Calculated properties

polar Pca2₁ HfO2 with cation-site fractions of 6.25% Mg and 6.25% W, stress-free, one quasi-random Hf28Mg2W2O64 cell, uniform polarization reversal with oxygen crossing the cation planes, through Pbcm
functional: DFT-LDA
remark: the same calculation in r2SCAN+rVV10 missed its lab check; real films switch at far lower fields
forward-switching intrinsic Ec, from the steepest gradient of the energy–polarization path: 18.0 MV/cm
theoretical intrinsic coercivity from the steepest slope of the polarization-reversal path, backward: 17.3 MV/cm

HfO2:Sc (Pca2₁, 6.25% cation-site substitution, 1.56% of O sites vacant for charge balance), (111) film at +2% biaxial strain, one quasi-random Hf30Sc2O63 cell, uniform polarization reversal through the tetragonal structure
functional: DFT-LDA
remark: the same calculation in r2SCAN+rVV10 missed its lab check; real films switch at far lower fields
forward-switching intrinsic Ec, from the steepest gradient of the energy–polarization path: 10.7 MV/cm
theoretical intrinsic coercivity from the steepest slope of the polarization-reversal path, backward: 13.0 MV/cm

Mg/Hf co-substituted wurtzite Al0.67Sc0.33N with cation-site fractions of 4.17% Mg and 4.17% Hf, stress-free, one quasi-random Al28Sc16Hf2Mg2N48 cell, uniform polarization reversal through the layered hexagonal structure
functional: GGA-PBEsol
remark: the same calculation in r2SCAN+rVV10 missed its lab check; probably an upper bound; real films switch at far lower fields
forward-switching intrinsic Ec, from the steepest gradient of the energy–polarization path: 5.9 MV/cm
theoretical intrinsic coercivity from the steepest slope of the polarization-reversal path, backward: 4.7 MV/cm

Mg/Ti co-substituted wurtzite AlN with cation-site fractions of 16.7% Mg and 16.7% Ti, (0001) film at 0% biaxial strain, one quasi-random Al32Mg8Ti8N48 cell, uniform polarization reversal through the layered hexagonal structure
functional: r²SCAN+rVV10
remark: this method missed its lab check; real films switch at far lower fields
forward-switching intrinsic Ec, from the steepest gradient of the energy–polarization path: 24.8 MV/cm
theoretical intrinsic coercivity from the steepest slope of the polarization-reversal path, backward: 24.2 MV/cm

layered Al-doped Pca2₁ ZrO2, Al on 6.25% of cation sites filling adjacent cation planes ⊥ b in turn, with compensating vacancies on 1.56% of O sites, stress-free, Zr30Al2O63 cell, uniform polarization reversal through the tetragonal structure
functional: GGA-PBEsol
remark: the same calculation in r2SCAN+rVV10 missed its lab check; real films switch at far lower fields
forward-switching intrinsic Ec, from the steepest gradient of the energy–polarization path: 5.5 MV/cm
theoretical intrinsic coercivity from the steepest slope of the polarization-reversal path, backward: 7.7 MV/cm

Hf0.5Zr0.5O2:Er (Pca2₁, 6.25% cation-site substitution, 1.56% of O sites vacant for charge balance), (001) film at 0% biaxial strain, one quasi-random Hf15Zr15Er2O63 cell, uniform polarization reversal with the polar and spacer layers swapping roles
functional: GGA-PBEsol
remark: the same calculation in r2SCAN+rVV10 missed its lab check; real films switch at far lower fields
forward-switching intrinsic Ec, from the steepest gradient of the energy–polarization path: 10.6 MV/cm
theoretical intrinsic coercivity from the steepest slope of the polarization-reversal path, backward: 7.8 MV/cm

FE-phase ZrO2 (Pca21) with [Al] = 12.5% of cation sites, compensating [V_O] = 3.12% of O sites and the dopants filling consecutive cation c-planes one by one, stress-free, Zr28Al4O62 cell, uniform polarization reversal with oxygen crossing the cation planes, through Pbcm
functional: DFT-LDA
remark: the same calculation in r2SCAN+rVV10 missed its lab check; the polar phase is strongly distorted; real films switch at far lower fields
forward-switching intrinsic Ec, from the steepest gradient of the energy–polarization path: 13.5 MV/cm
theoretical intrinsic coercivity from the steepest slope of the polarization-reversal path, backward: 13.5 MV/cm

Ga/Gd co-substituted wurtzite AlN with cation-site fractions of 12.5% Ga and 12.5% Gd, stress-free, one quasi-random Al36Ga6Gd6N48 cell, uniform polarization reversal through the layered hexagonal structure
functional: r²SCAN
remark: the same calculation in r2SCAN+rVV10 missed its lab check; real films switch at far lower fields
forward-switching intrinsic Ec, from the steepest gradient of the energy–polarization path: 31.3 MV/cm
theoretical intrinsic coercivity from the steepest slope of the polarization-reversal path, backward: 31.7 MV/cm

Mg/Ge co-substituted wurtzite GaN with cation-site fractions of 25% Mg and 25% Ge, stress-free, one quasi-random Ga24Mg12Ge12N48 cell, uniform polarization reversal through the layered hexagonal structure
functional: r²SCAN+rVV10
remark: this method missed its lab check; real films switch at far lower fields
forward-switching intrinsic Ec, from the steepest gradient of the energy–polarization path: 39.1 MV/cm
theoretical intrinsic coercivity from the steepest slope of the polarization-reversal path, backward: 37.4 MV/cm

polar orthorhombic ZrO2 (S.G. 29, Pca21), 1.56% O site vacancies, uncompensated, (111) film at +2% biaxial strain, Zr32O63 cell, uniform polarization reversal with the polar and spacer layers swapping roles
functional: GGA-PBEsol
remark: the same calculation in r2SCAN+rVV10 missed its lab check; real films switch at far lower fields
forward-switching intrinsic Ec, from the steepest gradient of the energy–polarization path: 8.1 MV/cm
theoretical intrinsic coercivity from the steepest slope of the polarization-reversal path, backward: 6.6 MV/cm

Hf0.75Zr0.25O2:Sc (Pca2₁, 12.5% cation-site substitution, 3.12% of O sites vacant for charge balance), stress-free, one quasi-random Hf21Zr7Sc4O62 cell, uniform polarization reversal with oxygen crossing the cation planes, through Pbcm
functional: DFT-LDA
remark: the same calculation in r2SCAN+rVV10 missed its lab check; real films switch at far lower fields
forward-switching intrinsic Ec, from the steepest gradient of the energy–polarization path: 19.8 MV/cm
theoretical intrinsic coercivity from the steepest slope of the polarization-reversal path, backward: 21.1 MV/cm

w-AlN with 2.08% of the anion sites occupied by C and 2.08% by O, stress-free, Al48CN46O cell, uniform polarization reversal through the layered hexagonal structure
functional: r²SCAN
remark: the same calculation in r2SCAN+rVV10 missed its lab check; real films switch at far lower fields
forward-switching intrinsic Ec, from the steepest gradient of the energy–polarization path: 31.9 MV/cm
theoretical intrinsic coercivity from the steepest slope of the polarization-reversal path, backward: 32.0 MV/cm